DFT results

* Ba2CdO3 (Immm): MACE-MPA-0 (machine-learned potential) lowest q = 0 optical phonon frequency ν_opt (minus sign if imaginary) -114.4 cm^-1
* Ca2CdSO6 (R-3): HSE06 lowest q = 0 optical phonon frequency ν_opt (minus sign if imaginary) 131.6 cm^-1
* YSc2InN (P4/mmm): PBEsol lowest q = 0 optical phonon frequency ν_opt (minus sign if imaginary) 113.1 cm^-1
* open-framework silicon (Si24): PBEsol lowest q = 0 optical phonon frequency ν_opt (minus sign if imaginary) 54.58 cm^-1
* ZnCd4S2Se3 (R3m), (0001) in-plane biaxial strain of -2%: PBEsol lowest q = 0 optical phonon frequency ν_opt (minus sign if imaginary) 24.02 cm^-1
* CsCl-type potassium hydride, (001) in-plane biaxial strain of -1.2%: LDA lowest q = 0 optical phonon frequency ν_opt (minus sign if imaginary) 509.9 cm^-1, mean electronic dielectric constant ε∞ 3.438, polarization-averaged long-wavelength refractive index 1.854, extraordinary minus ordinary refractive index 0.005; vs experiment: unstrained KH (Fm-3m): refractive index = 1.453 (at 589 nm, 298 K)
* Ag3PO4 (P-3m1), +0.5% uniaxial strain along [11-20]: r²SCAN lowest q = 0 optical phonon frequency ν_opt (minus sign if imaginary) 32.55 cm^-1
* YAu4CuGa2 (P4/mmm): PET-OMAD-S (machine-learned potential) lowest q = 0 optical phonon frequency ν_opt (minus sign if imaginary) -35.78 cm^-1